Computed values

Calculations on the gas-phase dissociative electron attachment e⁻ + GeF4(NHMe2) → GeF3(NHMe2) + F⁻ with PBE0-D3(BJ)//ωB97X-D3(BJ) (remark: not checked against measurements) yield a thermochemical threshold energy at 0 K of 1.89 eV.

With LDA, we obtain for polar orthorhombic ZrO2 (space group Pca2_1) with 12.5% of the cations replaced by Y and 6.25% by Mo (stress-free, one quasi-random Zr26Y4Mo2O64 cell) (remark: not checked against measurements; uncertain, as one strain is very soft) a Hill bulk modulus of 198 GPa and a Hill shear modulus of 96 GPa.

Calculations on monolayer MoS2, after adsorbing 11.5 O per nm² (1.40 nm² cell) with r2SCAN+rVV10 (remark: a rebuilt layer, which a real surface needn't reach) yield a mean Bader charge before the modification (lifted surface Mo bonded to 5 O of the added atoms) of 1.33 e and a mean Bader charge after the modification (lifted surface Mo bonded to 5 O of the added atoms) of 2.74 e.

With TASK on r2SCAN geometries, we obtain for Al-doped SiGe (F-43m, 8.7×10²⁰ cm⁻³, 3.7% of Ge sites substituted) (ordered alloy, periodic array of neutral dopants, at the undoped r2SCAN lattice, no spin-orbit coupling) (remark: not checked against measurements) a Fermi level below the valence band edge of 0.353 eV and a Fermi level below the conduction band edge of 1.385 eV.

With ωB97M-V//ωB97X-D3(BJ), we obtain for gaseous In(CF3)2 (name: bis(trifluoromethyl)indium) a In 5s share of the extra electron's orbital in the relaxed anion of 37 %, a In 5p share of the extra electron's orbital in the relaxed anion of 32 %, a C 2p share of the extra electron's orbital in the relaxed anion of 10 %, a F 2p share of the extra electron's orbital in the relaxed anion of 8 %, a C 2s share of the extra electron's orbital in the relaxed anion of 8 % and a share of the extra electron's orbital in the relaxed anion that lies outside the free atoms' occupied shells of 5 %.

Calculations on a C atom (in C12H14Hf; bonded to 3 C and Hf; C-C 1.41 to 1.49 Å, C-Hf 2.61 Å) of the adsorbed product of the step O-H* + O-Hf(MeCp)2(OMe)* → (O)2Hf(MeCp)2* + MeOH (earlier: Hf(MeCp)2Me(OMe) binds at O-H and loses Me as CH4) on OH-terminated m-HfO2(-111) (terminal OH: 2.3 nm⁻², bridging OH: 2.3 nm⁻²) (coverage 0.76 per nm²) with PBEsol ΔSCF on r2SCAN+rVV10 geometries (remark: its lab check passed, but had no case like this; the product may have lower forms) yield a core-level C 1s binding energy (from the vacuum level of the adsorbate-free surface, calibrated to one measured line) of 290.16 eV.

Calculations on V_N near the SiO2/Si3N4 interface (0.3 Å into the amorphous Si3N4 from interface 2, at a site bonded to 3 Si, Fermi level at the VBM of amorphous Si3N4, against N2 molecules) with r2SCAN (remark: one site in one model; not checked against measurements) yield a formation energy (charge +1) of 1.50 eV, a formation energy (charge 0) of 4.11 eV and a formation energy (charge -1) of 5.56 eV.

Calculations on CH3C adsorbed on the Ni/Si-terminated NiSi(111) surface with r2SCAN+rVV10//rev-vdW-DF2 (remark: the same calculation in rev-vdW-DF2 missed its lab check) yield a formation energy (against CH4(g) and H2(g)) of 1.65 eV.

With HSE06 on r2SCAN+rVV10 geometries, we obtain for 2H-MoSe2 (P63/mmc) with Nb on 4.17% of the Mo sites (6.7×10²⁰ cm⁻³) (bulk layered crystal, periodic array of neutral dopants, at the undoped r2SCAN+rVV10 lattice, no spin-orbit coupling) (remark: not checked against measurements) a band velocity relative to the undoped band's (corrected for the array's band folding, at the Fermi surface) of 0.99, a spectral weight kept by the unfolded band (at the Fermi surface) of 83 %, a share of the band on Nb (at the Fermi surface) of 5.6 % and a share of the band on the replaced atom before doping (at the Fermi surface) of 3.2 %.

Calculations on the O–Na pair (neutral atoms, isolated) (lowest electronic state found) with scalar-relativistic r2SCAN yield an energy of the next electron configuration found above the lowest (0.07 Å apart) of 0.90 eV, an energy of the next electron configuration found above the lowest (0.2 Å apart) of 0.62 eV, an energy of the next electron configuration found above the lowest (0.25 Å apart) of 0.57 eV, an energy of the next electron configuration found above the lowest (0.3 Å apart) of 0.25 eV, an energy of the next electron configuration found above the lowest (0.35 Å apart) of 0.12 eV and an energy of the next electron configuration found above the lowest (0.4 Å apart) of 0.11 eV.

With PBEsol, we obtain for the coincidence interface of Ir(111) with Ti-terminated TiN(111) (matched at 16:13 surface cells, rotated by 13.9°, TiN strained by 0.8% and 0.8%) (remark: not checked against measurements; an idealized interface) a work of cleaving inside the Ir, leaving its interfacial layer attached of 4.05 J/m².

Calculations on an isolated [110] wire in vacuum, 1.5 nm in diameter, of PtAl in P2_13 (84 atoms per repeat, as Al42Pt42, 300 K, current along the wire) with PBEsol on rescaled r2SCAN geometries (remark: not checked against measurements; functionals differ widely on its moments; the k-mesh may miscount a channel) yield a ballistic conductance (Fermi level shifted by -0.2 eV) of 4.29 G₀, a ballistic conductance (Fermi level shifted by -0.1 eV) of 4.05 G₀, a ballistic conductance (Fermi level shifted by +0.1 eV) of 4.40 G₀ and a ballistic conductance (Fermi level shifted by +0.2 eV) of 3.19 G₀.

Calculations on the NH2/ScSi(010) adlayer (Sc/Si-terminated substrate, cell axes c < a < b) (1.16 nm² cell) with r2SCAN+rVV10//rev-vdW-DF2 (remark: not checked against measurements) yield a mean formation energy per adsorbate (0.9 per nm², against NH3(g) and H2(g)) of -1.45 eV, a mean formation energy per adsorbate (3.4 per nm², against NH3(g) and H2(g)) of -1.45 eV, a mean formation energy per adsorbate (5.2 per nm², against NH3(g) and H2(g)) of -1.27 eV and a mean formation energy per adsorbate (6.9 per nm², against NH3(g) and H2(g)) of -1.17 eV.

With PBEsol ΔSCF on r2SCAN+rVV10 geometries, we obtain for a Cl atom (in Cl3Hf; bonded to Hf, and to Zr of the surface; Cl-Hf 2.52 Å, Cl-surface Zr 2.73 Å) of the adsorbed product of the step HfCl4 → HfCl3* + Cl* on bare monoclinic ZrO2(-111) (coverage 0.75 per nm²) (remark: its lab check passed, but had no case like this; the product may have lower forms) a core-level Cl 2p3/2 binding energy (from the vacuum level of the adsorbate-free surface, calibrated to one measured line) of 203.78 eV.

With transition-state theory on r2SCAN+rVV10, we obtain for the reaction C4H9S* + H2 → BuSH + H* at a full inhibitor layer of butanethiol (bound by BuSH + OH* → C4H9S* + H2O; 3.1 per nm²) on amorphous Ta2O5 surface with an OH density of 4.7 nm⁻² (1.27 nm² cell, gas at 10 Pa) (remark: this method missed its lab check on layers' densities and losses; one patch of a glass that a learned potential made; the slab has a lower form) a Arrhenius activation energy of the reaction from the adsorbed state (250 °C) of 1.13 eV, a log10 of the prefactor of the reaction from the adsorbed state in s⁻¹ (250 °C) of 10.9, a log10 of the rate constant of the reaction from the adsorbed state in s⁻¹ (250 °C) of 0.1, a log10 of the reverse rate constant in s⁻¹ (250 °C) of 9.6, a Arrhenius activation energy of desorption of the gaseous product (250 °C) of 0.71 eV and a log10 of the prefactor of desorption of the gaseous product in s⁻¹ (250 °C) of 17.9.

Calculations on the etch step (*CH2)(*O)2SiF + CH3F(g) → (*O)2SiF2 + *CH2(CH3) (CH3F breaking the Si-C back bond; CH2 in place of one of the site's O neighbours) on α-cristobalite SiO2(101) with 4.9 single Si-OH groups per nm² (1.63 nm² cell) with ωB97M-V//r2SCAN+rVV10 with a CCSD(T) cluster correction (remark: r2SCAN+rVV10 missed its lab check on barriers) yield an activation barrier (from the adsorbed state) of 3.55 eV and a transition-state energy (relative to the separated reactants) of 3.22 eV.

Calculations on an ordered monolayer of the sulfonic acid C12H26O3S (R-SO3H → RSO3* + ½ H2, R = dodecyl) on pristine (0001) facet of Ru with optB88-vdW on rev-vdW-DF2 geometries (remark: this kind of calculation missed its lab check) yield a packing density with the lowest energy per molecule (out of 3.17, 3.97 and 4.54) of 4.54 molecules/nm².

Calculations on AlN(10-10), with one OH on each top Al and one H on each top N, after adsorbing 6.5 HF per nm² (0.93 nm² cell) with rev-vdW-DF2//r2SCAN+rVV10 (remark: a rebuilt layer, which a real surface needn't reach; the starting surface has a lower form) yield a shift of the vacuum level from the unmodified surface (against the potential deep in the slab) of -1.41 eV.

With r2SCAN+rVV10, we obtain for SiH2I2 on H-terminated Si0.5Ge0.5(100)-(2×1), with one H per dimer atom (coverage 0.82 per nm², intact) (remark: one random arrangement of the alloy) a net Bader charge on the adsorbate of 0.00 e and a vacuum level shift on adsorption of 0.10 eV.

Calculations on the reaction [C4H7O]* + Ru(tmm)(CO)3 → [C4H7O]Ru(tmm)(CO)2* + CO (Ru(tmm)(CO)3 = tricarbonyl(trimethylenemethane)ruthenium) at a full inhibitor layer of butanal (bound by butanal → C4H7O* + H*; 3.8 per nm²) on clean C54-TiSi2(001) surface (1.57 nm² cell, gas at 10 Pa) with transition-state theory on r2SCAN+rVV10 (remark: not checked against measurements; from a constrained structure, not a true saddle; the constraint may raise the top; the slab has a lower form; with estimated vibrations) yield a log10 of the net rate per site in s⁻¹, ignoring competing reactions (150 °C) of -23.5, a log10 of the net rate per site in s⁻¹, ignoring competing reactions (250 °C) of -19.4 and a log10 of the net rate per site in s⁻¹, ignoring competing reactions (350 °C) of -16.6.

With PBEsol on r2SCAN geometries, we obtain for P replacing Au at the peak of the γ-surface path for a 1/6[11-2] displacement on (111) in Au in Fm-3m (remark: not checked against measurements; a lower structure may be missing) a segregation energy (on the site nearest the fault plane, negative if bound) of -0.060 eV.

With rev-vdW-DF2, we obtain for the H2O adsorbate on a tetragonal MoSi2(112) slab with Si termination and a pre-existing O adlayer of 7.3 atoms nm⁻² (1.24 nm² cell) (remark: the surface itself rearranges; the layer rearranges into a lower form than its reference; the layer has a lower arrangement that the search missed; may include a further rebuilding of the surface) a net Bader charge on the adsorbate of -0.04 e, a work function change on adsorption of -0.60 eV and a highest harmonic wavenumber of the adsorbate of 3606 cm-1.

With harmonic transition-state theory on RPBE//rev-vdW-DF2, we obtain for Al(CH3)2F* → Al(CH3)F* + CH3* on Al/Ir-terminated IrAl(110) a log10 of the forward rate constant in s⁻¹ (200 °C) of 11.0, a log10 of the forward rate constant in s⁻¹ (300 °C) of 11.4, a log10 of the forward rate constant in s⁻¹ (400 °C) of 11.7, a log10 of the backward rate constant in s⁻¹ (300 °C, per site at unit coverages) of 7.4 and a log10 of the reaction probability per collision from the gas (300 °C) of 0.0.

Calculations on orthorhombic CuTe (r2SCAN structure, axes a < b < c) with r2SCAN+SOC + Boltzmann transport with a constant relaxation time (remark: the same calculation in r2SCAN missed its lab check on Hall coefficients for a constant mean free path; without dispersion, so weakly bound layers or chains may lie too far apart; the lattice has imaginary phonons at 295 K in one or more functionals; so anisotropic that a polycrystal's value can lie far from the mean; numerically unsure, as it hardly conducts in one direction) yield an ordinary weak-field Hall coefficient at 295 K (negative if electron-like) (field along a) of -0.586 ×10⁻¹⁰ m³/C, an ordinary weak-field Hall coefficient at 295 K (negative if electron-like) (field along b) of -2.93 ×10⁻¹⁰ m³/C, an ordinary weak-field Hall coefficient at 295 K (negative if electron-like) (field along c) of 0.927 ×10⁻¹⁰ m³/C and an ordinary weak-field Hall coefficient at 295 K (negative if electron-like) (averaged over directions) of -0.863 ×10⁻¹⁰ m³/C.